Calculated properties

r2SCAN+rVV10 predicts that Cu<sub>3</sub>HfITe<sub>3</sub> (R3m, No. 160) has a bulk modulus K of 31 GPa.